formula & space group & case & theory & remark & result \\
\hline
wurtzite GaN(0001) film sandwiched between Ta-terminated TaC(111) electrodes under short-circuit conditions & - & 8 cation planes thick, rock-salt TaC strained to fit the film, single domain, at the interface that the polarization points away from & r²SCAN+rVV10 & not checked against measurements; an interface reacted & areal density of N(film)–Ta(electrode) contacts 11.4 per nm²; minimum d(N–Ta) across the interface (film N, electrode Ta) 2.10 angstrom; average N(film)–Ta(electrode) contact distance 2.10 angstrom; areal density of Ga(film)–Ta(electrode) contacts 34.2 per nm²; minimum d(Ga–Ta) across the interface (film Ga, electrode Ta) 3.27 angstrom; average Ga(film)–Ta(electrode) contact distance 3.28 angstrom \\
Al3V & I4/mmm & Al-V divacancy, D022 structure & RPBE & the same calculation in r2SCAN missed its lab check on diffusion in compounds; uses lower magnetic states in which it wasn't relaxed & effective defect formation energy in the stoichiometric compound at 300 °C 2.59 eV \\
TaN & No. 187 & interstitial C (C$_{i}$) diffusion, at rest C takes a site of N and pushes that atom out, in the fastest direction, within the (001) plane, under 1 bar each of CH4 and H2, as if the solution stayed dilute and no compound formed & r²SCAN+rVV10 + harmonic transition-state theory on rescaled r²SCAN geometries and vibrations & not checked against measurements; a lower path may have been missed & log10 permeability in atoms/(m·s) at 100 °C -100.6; log10 permeability in atoms/(m·s) at 400 °C -43.2; log10 permeability in atoms/(m·s) at 800 °C -16.4 \\
α-quartz SiO$_2$ & - & point defect B$_{i}$, charge +2, spin 1/2, about C1 symmetry, nucleus: O with 1 B at 1.54 Å and 2 Si at 1.71 to 1.76 Å, 1.54 Å from the atom with the most spin & hybrid DFT (HSE06) & this charge is never the stable one & ¹⁷O isotropic hyperfine coupling constant -31.8 MHz; ¹⁷O anisotropic hfi parameter (A∥ − a)/2 -6.07 MHz; oxygen-17 quadrupole coupling constant (QCC) 6.44 MHz; η 0.28; site spin magnetisation (Voronoi-cell integration) 0.039 electrons; N$_s$↑ − N$_s$↓ in the atom's PAW sphere 0.003 electrons \\